We ran r²SCAN on a regular Si-Si bond with added 2 H near the interface of SiO2 on Si0.75Ge0.25(001) strained to Si (1.5 Å into the Si0.75Ge0.25 from interface 1) (remark: one site in one model; shallow levels aren't counted; includes a wider rearrangement of the stack; its depth differs with its charge) and found that its stable charge across the gap of Si0.75Ge0.25 is 0.00 e.